Crystal  Symmetry  Case  Method  Result
orthorhombic TiLa3O4Cl5  Pnma  (100)-plane biaxial strain: -1%  HSE06  maximum distance from La to its first-shell neighbors 2.284 Å; relative change in the (100) interplanar spacing 1.037 %
monoclinic AlFeLa2O6  C2/m  (001)-plane biaxial strain: +2%  r2SCAN  maximum distance from La to its first-shell neighbors 2.559 Å; relative change in the (001) interplanar spacing -1.251 %